Formula, Space group, System, Method, Remark, Formation energy from the elements [eV/atom]
In4P2SbAs, #25, 1 + 1 superlattice, PET-MAD-S 1.6 (machine-learned potential), -, -0.31
Hf3Ta3Ti2, Pmmm, 1 + 1 superlattice, MACE-MPA-0 (machine-learned potential), doubtful: it relaxed to a cell whose proportions differ from the given one's by over 8%, 0.13
CdHgZn2S2Se2, #156, 1 + 1 superlattice, r²SCAN, -, -0.68
Pt2NiPdSi4, #6, 2 + 2 superlattice, MACE-MPA-0 (machine-learned potential), -, -0.59
InSe, -, isolated sheet, r2SCAN+D3(BJ), doubtful: it includes the strain energy of another functional's geometry, -0.61
In2AlBN4, #156, 1 + 1 superlattice, PW91, -, -0.33
TaAs2, #12, -, PET-OMAD-S (machine-learned potential), -, -0.52
ZrSnS3Te, #1, 3 + 3 superlattice, AM05, doubtful: it includes the strain energy of another functional's geometry, -0.59
Cu2ScAlO4, #164, 1 + 1 superlattice, GGA-PBEsol, -, -2.21
HfTiGe2, Amm2, -, GGA-PBE, -, -0.45
Ga2SeS, -, isolated sheet, PET-OMat-S+D3(BJ) (machine-learned potential), -, -0.58
NbMoSSeTe2, #156, 1 + 1 superlattice, r²SCAN, doubtful: it includes the strain energy of another functional's geometry, -0.65